Calculated properties

orthorhombic Sn4Pt (space group #68) by r²SCAN -> nearest neighbours (Pt–Sn) 2.80 Å
hexagonal CrScC2 (space group #194) by r²SCAN -> nearest neighbours (C–C) 1.53 Å, nearest neighbours (Cr–C) 2.03 Å, nearest neighbours (Sc–C) 2.40 Å